Computed values

Task: estimate the DFT-HSE06 result for a near-interface H interstitial at Al₂O₃ on GaN(0001) (in GaN, 0.8 Å from interface 2 on its N face (0001̄) facing Al₂O₃, relaxed with 1 N bond(s) at charge +1 and 3 Al bond(s) at charge -1) (remark: one site in one model; its depth differs with its charge).
Answer: net spin moment (charge state -1) 0.00 μB, length of the H atom's shortest bond, to Al (charge state -1) 1.634 Å and intrinsic atomic orbital (IAO) charge of the H atom (charge state -1) -0.31 e

Q: What does DFT-HSE06 give for missing O atom with N added, near the boundary of amorphous HfO₂ on amorphous InGa₃Zn₂O₈ (at a depth of 2.0 Å in amorphous HfO₂ from interface 1) (remark: one site in one model)?
A: The net spin moment (charge state -1) is 0.00 μB, the length of the N atom's shortest bond, to Zn (charge state -1) is 2.015 Å and the intrinsic atomic orbital (IAO) charge of the N atom (charge state -1) is -1.01 e.

Task: estimate the DFT-HSE06 result for an O vacancy with extra NH, near the a-Al₂O₃/a-InGaZnO₄ interface (at a depth of 0.7 Å in amorphous InGaZnO₄ from interface 2) (remark: one site in one model).
Answer: net spin moment (charge state +1) 1 μB and largest Hirshfeld spin of one atom, on N (charge state +1) 0.73 μB

Task: estimate the DFT-HSE06 result for a Si dangling bond (backed by two Si and one Ge, a model of the Pb1 centre) near the interface of Si₀.₅Ge₀.₅(001)/SiO₂ interface with Si₀.₅Ge₀.₅ pseudomorphically strained to Si (1.0 Å from interface 1 on the Si₀.₅Ge₀.₅ side) (remark: one site in one model).
Answer: net spin moment (charge state +1) 0.00 μB, length of the Si atom's shortest bond, to Si (charge state +1) 2.269 Å and intrinsic atomic orbital (IAO) charge of the Si atom (charge state +1) 0.15 e